Simulation summary

crystal & symmetry & system & method & result \\
\hline
Al5PBi2Sb2 & R3m & biaxial ε∥ = +1.6%, (0001) plane & GAM & atomic volume 30.9 Å^3/atom \\
ZrPtS3Te & P3m1 & - & r2SCAN-L & density of states within about 0.2 eV of the Fermi energy 0.176 states/eV per atom \\